Simulation summary

formula & symmetry & system & theory & remark & energy of substitution [eV] \\
\hline
η2-AlCu & C2/m & Sn substituting for Cu (site 3 of 3), 1 in 15 & r2SCAN meta-GGA & doubtful & 2.81 \\
ZnCu₂SiO₄ & C2/m, #12 & substitutional S impurity at the O site (S_O) (4-fold site), 1 out of 16 & r2SCAN+rVV10 & - & 3.70 \\
hafnium niobium titanium carbide Hf₄Nb₂TiC₇ & Imm2, #44 & substitutional N impurity at the C site (N_C) (site 3 of 7), 1 out of 14 & r2SCAN+SOC & doubtful: it includes the strain energy of another functional's geometry & -1.96 \\
gallium telluride Ga₂Te₅ & I4/m, #87 & substitutional Mg impurity at the Te site (Mg_Te) (4-fold site), 1 out of 40 & HSE06 hybrid DFT & - & -1.53 \\
Ti₃NbMn₄ intermetallic & Pmmm, #47 & substitutional W impurity at the Ti site (W_Ti) (14-fold site), 1 out of 12 & r2SCAN meta-GGA & - & -0.21 \\
TiCu2Al & P63/mmc & Pt substituting for Cu, 1 in 16 & HSE06 hybrid DFT & - & -2.01 \\
Pd₂Au₇ intermetallic & P-31m, #162 & substitutional Ag impurity at the Au site (Ag_Au) (next to 6 Au and 6 Pd), 1 out of 21 & DFT (PBEsol) & - & 0.00 \\
Cs₃H₂Br & P-3m1, #164 & substitutional Rb impurity at the Cs site (Rb_Cs) (next to 6 H), 1 out of 12 & PET-OMat-S (machine-learned potential) & - & 0.10 \\
lanthanum yttrium ruthenium silicide LaYRu₂Si₂ & P4mm, #99 & substitutional Zr impurity at the Y site (Zr_Y), 1 out of 4 & DFT (PBEsol) & - & 0.45 \\
In₇As₂Sb₅ & P1, #1 & substitutional Se impurity at the As site (Se_As) (site 2 of 2), 1 out of 4 & PET-OMat-S (machine-learned potential) & - & -0.47 \\
palladium nickel telluride Pd₂NiTe₄ & C2/m, #12 & substitutional Mn impurity at the Pd site (Mn_Pd), 1 out of 8 & r2SCAN meta-GGA & - & -0.09 \\
hafnium titanium carbide Hf₅Ti₂C₇ & C2/m, #12 & substitutional P impurity at the C site (P_C) (site 2 of 4), 1 out of 21 & DFT (PBEsol) & - & 0.57 \\
Al6PAs5 & C222 & Te substituting for As (site 1 of 3), 1 in 10 & optB86b-vdW & doubtful: it includes the strain energy of another functional's geometry & 1.21 \\
CaYPt₂ intermetallic & Fm-3m, #225 & substitutional Ir impurity at the Pt site (Ir_Pt), 1 out of 16 & SevenNet-0 (machine-learned potential) & - & 1.05 \\
YCuAl intermetallic & P31m, #157 & substitutional In impurity at the Al site (In_Al), 1 out of 9 & TM & doubtful: it includes the strain energy of another functional's geometry & -0.01 \\
AuCu intermetallic & P-3m1, #164 & substitutional Co impurity at the Cu site (Co_Cu), 1 out of 18 & DFT (PBEsol) & - & 0.82 \\